Simulation summary

## LiNaCl2 (I-42d)
HSE06+BSE results
binding energy of the lowest direct exciton: 1.280 eV
energy of the lowest bright exciton: 5.296 eV
refractive index at 589 nm with excitons: 1.629